* MeSH adsorbed on bare Co(0001), coverage 1.19 per nm², intact: RPBE (remark: at best metastable, as a reacted form is lower in r2SCAN+rVV10) length of the shortest adsorbate-to-surface S-Co bond 2.25 Å